First-principles data

Calculations on MnCo7 intermetallic (Im-3m) with DFT (r2SCAN) yield an incompressibility of 192 GPa.

Calculations on Pu2ZnBi4 intermetallic (P-4m2) with DFT (r2SCAN) yield an incompressibility of 53 GPa.

With r2SCAN+rVV10, we obtain for Ti3SnO8 (P2) an incompressibility of 222 GPa.

With r2SCAN+rVV10, we obtain for Rb2Al2Sb3 (rubidium aluminum antimonide) (C2/m) an incompressibility of 26 GPa.